Simulation summary

| formula | symmetry | case | functional | computed energy gap [eV] |
|---|---|---|---|---|
| cubic Pt-Zn-Sn compound Pt2ZnSn | F-43m | at 8 GPa | rev-vdW-DF2 | 0.0 |